Simulation summary

When Si2SnGe (space group Cm, No. 8) is calculated with r²SCAN (remark: doubtful: it includes the strain energy of another functional's geometry), the SiSn–SiGe mixing energy (P63mc endmembers as reference) is 17.86 meV/atom.